Simulation summary

r2SCAN+rVV10 gives a vacuum-separated HfO<sub>2</sub> (112) slab containing 8 cation planes and constructed from the tetragonal structure (space group P42/nmc) (indices for (a, b, c) = (3.6, 3.6, 5.2) Å, 3 H<sub>2</sub>O(ads) per 36 Å² on each side) (remark: not checked against measurements; it may have no barrier to the lower form; only metastable) an effective coordination number in cation layer 1 (counted from the surface, mean of both faces) of 5.8, an effective coordination number in cation layer 2 (counted from the surface, mean of both faces) of 6.4, an effective coordination number in cation layer 3 (counted from the surface, mean of both faces) of 6.5 and an effective coordination number in cation layer 4 (counted from the surface, mean of both faces) of 6.2.

r2SCAN meta-GGA gives an In atom (bonded to 5 O; 3.46 Å from the defect) at interstitial H (charge -1; as a hydroxyl; nearest metals Zn at 2.6 Å, Zn at 2.7 Å, In at 2.7 Å, Ga at 3.1 Å and Ga at 3.3 Å) in non-crystalline InGaZnO<sub>4</sub> (remark: such values missed their lab check, which had only other elements; a learned potential made the glass; metals trap two of the electrons, and in HSE06 such forms are almost never as stable as charge +1; includes a lasting rearrangement of the glass) a quadrupole coupling C_Q of ¹¹⁵In of -255 MHz and a field-gradient asymmetry η of 0.89.

DD-PBE0 on HSE06 geometries predicts that the Va<sub>O</sub>-Hf<sub>Si</sub> complex in quartz (silicon(IV) oxide) [P3<sub>2</sub>21] (charge -1, spin 1/2, about C1 symmetry, nucleus: Hf with 3 O at 1.96 to 1.97 Å and 1 Si at 2.62 Å, part of the defect and with the most spin) (remark: hardly checked against measurements for such a metal; a lower, rearranged state exists; the orbital term is left out, and may be large; the isotropic part lacks core polarization) has an isotropic ¹⁷⁷Hf hyperfine coupling a of 21.5 MHz and an axial ¹⁷⁷Hf hyperfine coupling b (A∥ = a + 2b) of 19.8 MHz.

HSE06-D3(BJ) on r2SCAN+rVV10 geometries gives one NH3 molecule on free-standing monolayer h-BN with a ten-atom hole (two fused rings) whose 8 rim atoms each carry one H (the relaxed defect's two sides differ, and one is called the upper) (remark: r2SCAN+rVV10 missed its lab check on the few such cases measured; a lower path may be missing; partly strain, at r2SCAN+rVV10's lattice constant) an energy relative to the free gas (at the transition state for passing through) of 0.051 eV and a barrier to pass through the sheet from its physisorption well on the upper side of 0.337 eV.

LAK gives hexagonal SrPdAs [P6<sub>3</sub>/mmc] (r²SCAN geometry) a ballistic conductance per area (across the (0001) plane) of 0.0756 ×10¹⁵ S/m², a ballistic conductance per area (across the (10-10) plane) of 0.501 ×10¹⁵ S/m², a ballistic conductance per area (across the (11-20) plane) of 0.517 ×10¹⁵ S/m² and a ballistic conductance per area (across the (10-11) plane) of 0.466 ×10¹⁵ S/m².

B2GP-PLYP-D3(BJ)//ωB97X-D3(BJ) predicts that the gas-phase dissociative electron attachment e⁻ + MoCl4(NCMe) → MoCl3(NCMe) + Cl⁻ (NCMe: acetonitrile) (remark: not checked against measurements) has a thermochemical threshold energy at 0 K of 0.03 eV.

detailed balance with unit sticking on r2SCAN+rVV10//rev-vdW-DF2 predicts that N2H4 adsorbed on Ru(10-11) (remark: the same calculation in rev-vdW-DF2 missed its lab check on binding energies) has a log10 of the desorption rate constant in s⁻¹ (200 °C) of -3.4, a log10 of the desorption rate constant in s⁻¹ (300 °C) of 0.1 and a log10 of the desorption rate constant in s⁻¹ (400 °C) of 2.6.

r2SCAN meta-GGA predicts that the C<sub>i</sub> defect in beta-trisilicon tetranitride (net magnetization 1 μB (q = -3), 0 μB (q = -4), metastable geometry for q = -3) (remark: one charge is never the lowest (negative U); the same atoms are lower as another defect; an unsure charge correction; from an extrapolated curve; such barriers missed their lab check, and real ones can be far lower) has a classical capture barrier from the configuration-coordinate curves (hole capture at charge -4) of 1.87 eV.